Calculated properties

Calculations on oxygen vacancy in amorphous In–Ga–O (In:Ga = 2:1) (averaged over 3 sites with 2 In and 2 Ga around the O site) with HSE06 (remark: a learned potential made the glass; probably too shallow; leaves out levels buried in the valence band; some of its traps are shallow in r2SCAN, and may ionise in a larger cell) yield a filled KS defect level referenced to the conduction-band minimum, charge 0 of -1.42 eV.
Calculations on oxygen vacancy in amorphous In–Zn–O (In:Zn = 1:2) (averaged over 9 sites with 2 In and 2 Zn around the O site) with HSE06 (remark: a learned potential made the glass; probably too shallow; leaves out levels buried in the valence band; some of its traps are shallow in r2SCAN, and may ionise in a larger cell) yield a filled KS defect level referenced to the conduction-band minimum, charge 0 of -0.93 eV.